First-principles data

| Compound | Symmetry | System | Method | Result |
|---|---|---|---|---|
| Ra₂AuInO₄ | P4/mmm | +1.5% biaxial strain in the (110) plane, other dimensions held | mTASK | theoretical Eg (direct) 2.379 eV |
| ZnY₂ScN | P4/mmm | - | HSE06 hybrid DFT | density of states N(E) averaged over approximately EF ± 0.2 eV 0.470 states/eV per atom |
| NaPbSeCl | R3m | - | MS2 | directionally averaged hole effective mass (harmonic mean) 0.883 m0 |
| barium orthothiosilicate (Ba₂SiS₄) | Ama2 | - | DD-r2SCANH | theoretical Eg (direct) 5.122 eV |